First-principles data

| formula | space group | system | theory | remark | result |
|---|---|---|---|---|---|
| Pb3Bi4 | No. 215 | pressurized to 2 GPa | HSE06 hybrid DFT | - | computed band gap 0.00 eV |
| Cu2PbAs2 | I-42d | - | DFT (PBEsol) | - | density of states within about 0.2 eV of the Fermi level 0.384 states/eV per atom |
| SnSiO4 | No. 65 | - | mBJ | - | mean electron effective mass 0.33 m_e |
| Zr2Pt2Se5Te3 | No. 156 | biaxially strained by +2.4% in the (0001) plane, cell otherwise fixed | r²SCAN+D3(BJ) | - | mean distance to the nearest neighbour 2.684 Å; shortest distance from Pt to its first shell of neighbours 2.594 Å; longest distance from Pt to its first shell of neighbours 2.661 Å |
| SrIrNiBiSb | P4/nmm | - | LDA (VWN) | - | density of states within about 0.2 eV of the Fermi level 0.732 states/eV per atom |
| CsVBr6 | F-43m | - | HSE06 hybrid DFT | - | computed smallest direct gap 1.487 eV; median energy of the optical transitions 4.031 eV |
| TlGeTe3 | No. 11 | pressurized to 2 GPa | r2SCAN meta-GGA | doubtful: the cells may differ in a second way, such as a distortion that only some of them made, so their differences needn't come from the stated change | density of states within about 0.2 eV of the Fermi level 0.354 states/eV per atom |
| K2TeCl4Br2 | No. 139 | - | HSE06 hybrid DFT | - | volume 32.3 Å³/atom |